amorphous HfO2 with 6.7 OH per nm², surface Hf atom (bonded to 6 O, and to O of the adsorbate; 3.3 Å below the adsorbate-free surface's top heavy atom) beside intact adsorbed Si(OEt)4, coverage 0.84 per nm² by PBEsol ΔSCF on r²SCAN+rVV10 geometries (remark: its lab check passed, but had no case like this; one small patch, and a learned potential made the glass; a bond of the surface opens; less sure for a transition metal in a compound) → Hf 4f7/2 binding energy shift relative to the substrate peak 0.43 eV
wz-AlN with a cation-site Sc concentration of 41.7%, (0001) film at +2% biaxial strain, one quasi-random Al28Sc20N48 cell by r2SCAN (remark: not checked against measurements) → unit-cell parameter a 3.373 Å, cell parameter c 4.831 Å
HfO2:N in the monoclinic P21/c phase, N on 3.12% of the anion sublattice, compensating V_O on 1.56% of sites, stress-free, Hf32O61N2 cell by HSE06 (remark: not checked against measurements) → pseudocubic short-axis length 5.134 Å, intermediate pseudocubic lattice parameter 5.175 Å, long-axis lattice parameter of the pseudocubic cell 5.302 Å
a free-standing (110) film of 8 cation layers cut from monoclinic (P21/c) ZrO2, with 3 HCl taken up on each face per 39 Å² cell by PBEsol on r²SCAN+rVV10 geometries (remark: not checked against measurements; sensitive to the arrangement of H) → size of the vacuum-level shift from one face to the other 0.00 eV
gas-phase dissociative ionization e⁻ + GaMe(vinyl) → GaMe⁺ + C2H3 + 2 e⁻ by B2GP-PLYP-D3(BJ)//ωB97X-D3(BJ) (remark: not checked against measurements) → thermochemical threshold at 0 K 9.56 eV
surface reaction CH3CO* + O* ⟶ CH2CO* + OH* on the W(110) slab by optB88-vdW//rev-vdW-DF2 (remark: not checked against measurements) → reaction energy for separately adsorbed reactants and products 1.08 eV
an isolated pair of neutral W and Re atoms, lowest electronic state found, spin-unrestricted by scalar-relativistic r²SCAN → ⟨S²⟩(R = 1.6 Å) 0.76, ⟨S²⟩(R = 1.8 Å) 0.76, ⟨S²⟩(R = 2 Å) 1.95
RuH(PF3)4* → RuH(PF3)3* + PF3* on Al-terminated RuAl(100) by RPBE//rev-vdW-DF2 → transition-state energy relative to the adsorbed reactant 1.26 eV
c-elemental silicon, vacancy–vacancy complex (V_Si–V_Si), charge +1, spin 1/2, about C2h symmetry, nucleus: Si with 3 Si at 2.33 to 2.34 Å, with the most spin, mean of 2 alike by DD-PBE0 on HSE06 geometries (remark: the ground state is unsure; not the lowest state that a search found) → N↑ − N↓ in the atom's Voronoi cell 0.311 electrons
CH2CHO* → CH2CO* + H* on Ru(0001) by r²SCAN+rVV10//rev-vdW-DF2 (remark: the same calculation in rev-vdW-DF2 missed its lab check) → transition-state energy relative to the adsorbed reactant 0.20 eV
polar o-Hf0.5Zr0.5O2 with 6.25% of the cations replaced by Gd and 1.56% of the O sites left vacant as compensation, (111) film at +3% biaxial strain, one quasi-random Hf15Zr15Gd2O63 cell, single domain, axis 1 the long one and 3 along the polarization as counted from fluorite by LDA (remark: not checked against measurements) → piezoelectric modulus e33 -1.83 C/m², piezoelectric modulus e31 -2.35 C/m², piezoelectric modulus e32 -2.28 C/m², piezoelectric modulus e15 -0.31 C/m², piezoelectric modulus e24 0.85 C/m²
Cl substituting for Al at the Σ5 (310)[001] symmetric tilt grain boundary in L1_2-Al3Sc, one solute atom per 1.06 nm² by PBEsol (remark: not checked against measurements) → solute-induced change in the work of separation per solute atom in the Rice-Wang model, lowest-energy site on either fracture surface (negative = embrittling) -2.26 eV